r²SCAN run on CdHg₂ZnS₄ (space group I-42m) finished: directional harmonic mean hole mass ⟨1/m_h*⟩⁻¹ = 0.222 m_e